Simulation summary

Calculations on IrRh3Ca2Sb4 (space group #115) with DFT (r2SCAN) yield a bulk over shear modulus of 4.57.

Calculations on RuSrF6 (space group #5) with DFT (r2SCAN) yield a rms displacement at 298 K (F, a) of 0.149 Å, a rms displacement at 298 K (F, b) of 0.148 Å and a rms displacement at 298 K (F, c) of 0.148 Å.

Calculations on Pd9Fe2Sb (space group #123) with r²SCAN + SOC yield a magnetic anisotropy constant of -0.24 MJ/m³ and a magnetic anisotropy energy of -0.14 meV per magnetic atom.

Calculations on P4/nmm BiOBr(001) on I-4 ZnIn2Se4(100) with r²SCAN+rVV10 with HSE06 band edges (remark: this method missed its lab check) yield a conduction offset (film less substrate) of 0.07 eV.